formula, system, functional, r(Y–Cl) [Å], length of the Y–O(H) bond [Å], r_min(Y–O_water) [Å], d_max(Y–OH2) [Å]
aqueous [YCl(OH)(H2O)6]⁺, "dodecahedral, singlet", B3LYP-D4/C-PCM with no outer waters, 2.786, 2.165, 2.417, 2.506